At the hybrid DFT (HSE06) level, monoclinic Hf₂TiPd₄Sb₄ [Pm] shows a magnitude of the largest Ti magnetic moment within atomic spheres of 0.63 μB. At the DFT (r2SCAN) level, hexagonal YNi₆P₄ [P6̄m2] shows an interband ε_2 at 0.5 eV of 89, an interband ε_2 at 0.75 eV of 53, an interband ε_2 at 1 eV of 32, an interband ε_2 at 1.25 eV of 22, an interband ε_2 at 1.5 eV of 15 and an interband ε_2 at 2 eV of 13. According to DFT (r2SCAN), monoclinic Sc₄SnAsTe₂ [P2/m] has an interband ε_2 at 0.5 eV of 4.6, an interband ε_2 at 0.75 eV of 6.8, an interband ε_2 at 1 eV of 10, an interband ε_2 at 1.25 eV of 11, an interband ε_2 at 1.5 eV of 14 and an interband ε_2 at 2 eV of 11. At the r²SCAN+U level, orthorhombic Mn(HF₂)₂ [Fddd] shows a conduction-band density-of-states effective mass of 0.53 m₀, an electron effective density of states (Nc) at 300 K of 9.8e+18 cm⁻³, an energy offset of the next same-spin conduction band of 0.76 eV, a hole effective mass of 3.7 m₀, a valence-band density-of-states effective mass of 4.6 m₀ and an effective density of states at the valence band edge at 300 K of 2.4e+20 cm⁻³. At the DFT (r2SCAN) level, orthorhombic CaAl₂SiN₄ [Pmn2₁] shows a computed minimum vertical gap between the valence and conduction bands of 3.86 eV. According to r²SCAN+rVV10, cubic Fr₂KYAt₆ [Fm3̄m] has a ΔE(VB1–VB2) of 0.00 eV. According to hybrid DFT (HSE06), Rb3Y3PaSe8 [R-3m] has a computed energy gap of 2.06 eV. According to r²SCAN+U, beta-BaV₂(P₂O₇)₂ has a magnetic polarization J of 0.16 T. At the DFT (r2SCAN) level, monoclinic Rh₄SiAs₃ [Pm] shows an interband ε_2 at 0.5 eV of 33, an interband ε_2 at 0.75 eV of 22, an interband ε_2 at 1 eV of 16, an interband ε_2 at 1.25 eV of 17, an interband ε_2 at 1.5 eV of 18 and an interband ε_2 at 2 eV of 21. At the DFT (r2SCAN) level, orthorhombic Ca₂IrO₄ [Pbca] shows an average partial charge on calcium by Bader partitioning of 1.58 e, an average partial charge on iridium by Bader partitioning of 1.71 e and an average partial charge on oxygen by Bader partitioning of -1.21 e. At the hybrid DFT (HSE06) level, monoclinic CuFeCm₂O₆ [P2₁/c] shows a computed minimum vertical gap between the valence and conduction bands of 1.84 eV. At the r²SCAN+rVV10 level, monoclinic CsH₃PO₃F [P2₁/c] shows a mean Bader basin volume V_Bader of Cs of 34.2 Å³, a mean Bader basin volume V_Bader of H of 4.1 Å³, a mean Bader basin volume V_Bader of P of 3.8 Å³, a mean Bader basin volume V_Bader of O of 17.6 Å³ and a mean Bader basin volume V_Bader of F of 16.8 Å³. According to r²SCAN+rVV10, triclinic C₁₁H₁₁Cl₂N₃O₃ [P1̄] has an electron effective mass of 7.20 m₀. According to r²SCAN+rVV10, Rb3KPo2 [P-4m2] has an electron effective mass of 0.28 m₀. According to hybrid DFT (HSE06), orthorhombic LiMnAlO₄ [Imma] has a computed minimum vertical gap between the valence and conduction bands of 4.13 eV. According to r²SCAN+rVV10, triclinic C₂₄H₃₂Br₂N₄O₆ [P1̄] has a first-order pressure coefficient of the electronic gap of -85.5 meV/GPa, a computed volume deformation potential of the band gap a_V of 1.00 eV, a computed V(∂E_g^dir/∂V) of 1.00 eV and a bulk modulus (K) of 11.7 GPa. According to DFT (r2SCAN), Sr3Pt2Sn3 [Cmcm] has an ω_p of 3.22 eV, an RMS Fermi velocity of 4.28 ×10⁵ m/s, a ρλ of 22.3 ×10⁻¹⁶ Ω m², a lowest free-carrier plasma energy of 2.27 eV, a largest principal value of ω_p of 4.17 eV and a resistivity scaling figure of merit ρλ for the best axis of 13.6 ×10⁻¹⁶ Ω m². At the r²SCAN+rVV10 level, YSbTe [Pnma] shows an enthalpy of formation of -1.28 eV atom⁻¹. According to r²SCAN+rVV10, rhombohedral RbLi₂BiCl₆ [R3̄] has a conduction-band density-of-states effective mass of 1.6 m₀, an electron effective density of states (Nc) at 300 K of 4.8e+19 cm⁻³, a spacing of the two lowest CBs of 0.61 eV, a hole effective mass of 4.2 m₀, a valence-band density-of-states effective mass of 12 m₀ and an effective density of states at the valence band edge at 300 K of 1e+21 cm⁻³. According to DFT (r2SCAN), tetragonal Ba₂ScPt₄Sn₃ [P4̄m2] has a Re ε_r at 633 nm wavelength of -2.7 and an imaginary part of the relative permittivity at 633 nm of 10. According to r²SCAN+rVV10, C12H32Br2CoO10 [P-1] has a V/N of 8.9 Å3/atom. At the DFT (r2SCAN) level, orthorhombic Zr₃PdN [Cmcm] shows a mean Bader basin volume V_Bader of Zr of 15.5 Å³, a mean Bader basin volume V_Bader of Pd of 26.4 Å³ and a mean Bader basin volume V_Bader of N of 12.7 Å³. At the DFT (r2SCAN) level, triclinic CaHgP₂O₇ [P1̄] shows a principal component of the electric field gradient at the calcium site of -2.13 ×10²¹ V/m², a Ca-site field-gradient asymmetry parameter of 0.56, an abs(C_Q) for Ca of 2.11 MHz and a highest-frequency Ca NQR line of 0.436 MHz. According to DFT (r2SCAN), Sr4Mg3Zn2 [C2/m] has a resistivity–mean free path product along the worst axis of 33.4 ×10⁻¹⁶ Ω m².